Simulation summary

MnFe2Al3, (101) film, about 8 Å thick ({310} on the underlying cubic axes), with In for the outermost Al / PBEsol / work function φ: 4.22 eV
NbRuCo in P63/mmc / MACE-MPA-0 (machine-learned potential) / formation enthalpy: -0.24 eV atom⁻¹
V6AlSn in Pm-3, Cd substituting for Al, 1 in 4 / rMS-RPBEl (remark: doubtful: it includes the strain energy of another functional's geometry) / substitution energy E_sub: 1.27 eV
Ru5RhPt2 in #156 / PBEsol / single-crystal elastic constant C33: 536.1 GPa / single-crystal elastic constant C44: 72.12 GPa / Poisson's ratio (Hill): 0.331 / vL (polycrystal): 5.657 km s⁻¹ / polycrystalline shear wave velocity: 2.843 km s⁻¹ / Debye temperature from elastic wave velocities: 395.6 K
MgCd2S2Te in #156 / HISS+SOC / calculated energy band gap: 0.99 eV
As in P-3m1, sheet, 4 layers / r²SCAN+D4 / VBM depth below vacuum: 4.72 eV
Zr6NO2(001) slab in #58, slab thickness = 19.4 Å / PBEsol / electronic density of states near the Fermi level (within about 0.2 eV): 0.623 states/eV per atom
CoFe(110) slab in #221, slab thickness = 9.9 Å / PET-OMat-S (machine-learned potential) / surface energy γ: 2.31 J m⁻²
Ag2GeS3 in #36, bromine substituting for sulfur (next to 1 Ge), 1 out of 24 / rMS-RPBEl (remark: doubtful: it includes the strain energy of another functional's geometry) / substitution energy E_sub: 0.47 eV
BaZnAl3 in #107, neutral aluminum self-interstitial, 45-site supercell / rev-vdW-DF2 / electronic density of states near the Fermi level (within about 0.4 eV): 0.317 states/eV per atom
Ca3Mg4Sc(110) slab in #123, slab thickness = 8.0 Å / PBEsol / surface energy γ: 0.74 J m⁻²
RbLiPdF6 in #149 / r2SCAN / average volume per atom: 16.2 A^3/atom
MgY4Zn2Al in #166, scandium substituting for yttrium (14-fold site), 1 out of 16 / HSE06 / electronic density of states near the Fermi level (within about 0.4 eV): 0.638 states/eV per atom
CuAuO2 in #194 / PBEsol (remark: doubtful; without LO-TO splitting) / highest Γ-point phonon frequency: 593 cm^-1
Bi2Si3O9 in #176, iridium substituting for bismuth, 1 out of 4 / vdW-DF-cx (remark: doubtful: it includes the strain energy of another functional's geometry) / substitution energy E_sub: 4.10 eV
Fr2SnI4(100) slab in #139, slab thickness = 12.3 Å / HSE06 / conduction band minimum below the vacuum level: 3.16 eV
ordered Al0.75Ga0.25PS3Se in #1 / PET-MAD-S 1.6+D3(BJ) (machine-learned potential) / average volume per atom: 23.1 A^3/atom
Pt2Sn3 in #194, vanadium substituting for tin (6-fold site), 16.7% V doping / PBEsol / electronic density of states near the Fermi level (within about 0.4 eV): 0.558 states/eV per atom / near-EF spin polarization: 21.47 % / total spin magnetic moment of the cell: 1.172 μB / highest spin moment of any atom: 1.497 μB
VPd in #62 / SevenNet-l3i5 (machine-learned potential) / formation enthalpy: -0.16 eV atom⁻¹
PdAgTl2Cl6 in Fm-3m, neutral Tl vacancy, 40-atom cell / r2SCAN / electronic density of states near the Fermi level (within about 0.4 eV): 0.242 states/eV per atom
La5Cu4P4O4Cl2 in I4/mmm, neutral P-on-Cl antisite, 38-atom cell / r2SCAN / average outward displacement of the defect's nearest neighbors: -0.003 Å / maximum displacement of a host atom from its unrelaxed position: 0.090 Å
CsHS (cesium hydrogen sulfide) in #87, (101) slab, slab thickness = 6.0 Å / r2SCAN / surface energy γ: 0.18 J m⁻²
Zr8Sn(110) slab in #139, slab thickness = 13.6 Å / r2SCAN / electronic density of states near the Fermi level (within about 0.2 eV): 1.549 states/eV per atom
B3 magnesium telluride, germanium substituting for tellurium, 1 out of 16 / optPBE-vdW (remark: doubtful: it includes the strain energy of another functional's geometry) / substitution energy E_sub: 3.81 eV
ordered Sn1.5GeSi0.5C in #6 / PET-OMat-S (machine-learned potential) / formation enthalpy: 0.62 eV atom⁻¹
La3Rh2CuIn3 in #157, neutral copper on the indium site, 27-site supercell / r²SCAN+rVV10 / electronic density of states near the Fermi level (within about 0.4 eV): 0.639 states/eV per atom
Sr2LaF8 in #71 / PBEsol / formation enthalpy: -3.60 eV atom⁻¹
Au2Cu4Sn5Bi in #156, neutral gold vacancy (site 1 of 2), 36-site supercell / r2SCAN / electronic density of states near the Fermi level (within about 0.4 eV): 0.350 states/eV per atom
SrClBr in P4/nmm / GW (G0W0 from HSE06) / calculated widest band gap in the vicinity of the Fermi level: 6.503 eV / calculated occupied-unoccupied gap: 6.503 eV
MgPd3P in P21/m, (010) surface, 3.9 Å film / SOGGA (remark: doubtful: it includes the strain energy of another functional's geometry) / surface energy γ: 1.20 J m⁻²
In4GaAl3N8 in Pm, neutral In vacancy (site 3 of 4), 32-atom cell, from the pure elements / PET-OMat-S (machine-learned potential) / ΔEf: 5.64 eV
Ag2CdSiS3Te(010) slab in #8, slab thickness = 15.7 Å / optB88-vdW (remark: doubtful: it includes the strain energy of another functional's geometry) / surface energy γ: 0.48 J m⁻²